Calculations on the fourth transition state in the aqueous cleavage of the Si-O bond of SiF3-OAs(OH)2 (a cluster model of arsenic-doped oxide) by OH⁻ (3 further explicit waters, etchant at 1 mol/L, associative path; at this point: H transfer) with B3LYP-D4/C-PCM yield a d(Si–O) for the bond to the leaving group of 1.915 Å and an imaginary-mode frequency ν_i (magnitude) of 690 cm-1.

With B3LYP-D4/C-PCM, we obtain for the transition state in the aqueous cleavage of the Si-O bond of Si(OSiH3)3-OH (a cluster model of SiO2) by HCl (3 further explicit waters, etchant at 1 mol/L, its parts already together, direct path with no adduct; at this point: Si-Cl forms, Si-O breaks and 2 H transfers) a d(Si–O) for the bond to the leaving group of 2.355 Å, an imaginary-mode frequency ν_i (magnitude) of 148 cm-1, a Si···Cl distance for the bond being formed of 2.179 Å and an angle between the forming bond and the leaving-group bond of 179 degrees.

With B3LYP-D4/C-PCM, we obtain for the second intermediate in the aqueous cleavage of the Si-O bond of SiF3-OSi(OH)3 (a cluster model of SiO2) by acid hydrolysis with H3O⁺ (3 further explicit waters, etchant at 1 mol/L, associative path; at this point: adduct) a d(Si–O) for the bond to the leaving group of 1.650 Å.

With ωB97X-D3(BJ), we obtain for the reactant-side complex (Si(CH3)3(OCH3) + Si(OH)(OSiH3)3 → Si(OH)(CH3)3 + Si(OCH3)(OSiH3)3, gas phase) (singlet; second reactant: a molecular model of a lone silanol; surface modeled: silica) a Si–O bond length (longer bond formed by the reaction) of 3.81 Å and a Mayer bond order (MBO) of the longer Si–O bond made in the reaction of 0.00.

With B3LYP-D4/C-PCM, we obtain for transition state 1 of the Si(OSiH3)2Cl-OSiH3 + HF2⁻ reaction in water (Si–O scission, cluster model of SiO2) (3 further explicit waters, etchant at 1 mol/L, associative path; at this point: Si-F forms) a d(Si–O) for the bond to the leaving group of 1.617 Å, an imaginary-mode frequency ν_i (magnitude) of 109 cm-1, a Si···F distance for the bond being formed of 2.360 Å and an angle between the forming bond and the leaving-group bond of 81 degrees.

With ωB97X-D3(BJ), we obtain for the reactant complex (RC) for Si(CH3)3(OCH3) + SiF(OH)(OSiH3)2 → Si(CH3)3(OSiF(OSiH3)2) + CH3OH (gas phase) (singlet; second reactant: a molecular model of a silanol beside a fluoride; surface modeled: silica) an interatomic distance R(Si-O) for the bond cleaved during the reaction of 1.68 Å, a Si-O Mayer bond order (bond broken by the reaction) of 0.98, an interatomic distance R(H-O) for the bond cleaved during the reaction of 0.98 Å, a H-O Mayer bond order (bond broken by the reaction) of 0.90, a Si–O distance (bond formed in the reaction) of 3.78 Å and a MBO(Si–O) for the bond formed during the reaction of 0.00.

With B3LYP-D4/C-PCM, we obtain for the first intermediate in the aqueous cleavage of the Si-O bond of Si(NH2)(OH)2-OSiH3 (a cluster model of silicon oxynitride) by HF2⁻ (3 further explicit waters, etchant at 1 mol/L, associative path; at this point: adduct) a d(Si–O) for the bond to the leaving group of 1.668 Å, a silicon–fluorine distance in the new bond of 1.716 Å and an angle θ between the newly formed bond and the bond to the leaving group (LG) of 92 degrees.

With B3LYP-D4/C-PCM, we obtain for the first intermediate in the aqueous cleavage of the Si-O bond of SiF3-OSi(OH)3 (a cluster model of SiO2) by HF with H3PO4 (3 further explicit waters, etchant at 1 mol/L, its parts already together, associative path; at this point: adduct) a d(Si–O) for the bond to the leaving group of 1.637 Å.